First-principles data

crystal & symmetry & functional & calculated E$_{gap}$ [eV] \\
\hline
trigonal MgBe$_{3}$O$_{4}$ & #156 & HSE06@PBE & 6.44 \\
orthorhombic Nb$_{4}$Ag$_{3}$Al$_{6}$Si$_{3}$ & #25 & DFT-PBEsol & 0.00 \\